DFT results

| Compound | Space group | System | Theory | Energy relative to the unstrained cell [meV/atom] | Mean in-plane stress, positive in tension [GPa] |
|---|---|---|---|---|---|
| BeGa2Te4 | I-4 | +2% biaxial strain in the (001) plane, other dimensions held | PET-OMat-S (machine-learned potential) | 5.372 | 1.392 |